r²SCAN+rVV10 with HSE06 band edges predicts that cubic Dy2O3(110) on top of rhombohedral GaGeTe(0001) (remark: 4f levels left out) has a valence offset (film less substrate) of -1.44 eV and a conduction offset (film less substrate) of 3.24 eV. r²SCAN+rVV10 with HSE06 band edges gives P-4m2 InGaAs2(100) [zincblende (110)] on I-42d CuGaS2(110) a valence offset (film less substrate) of 0.641 eV and a conduction offset (film less substrate) of -0.984 eV. r²SCAN+rVV10 with HSE06 band edges predicts that cubic Mg2GeO4(111) on top of trigonal Ba5Ta4O15(0001) has a valence offset (film less substrate) of 0.905 eV and a conduction offset (film less substrate) of 1.81 eV. r²SCAN+rVV10 with HSE06 band edges gives Pm-3m KMgF3(110) on P-4m2 AlGaAs2(100) [zincblende (110)], fit 2 a valence offset (film less substrate) of -6.98 eV and a conduction offset (film less substrate) of 1.07 eV.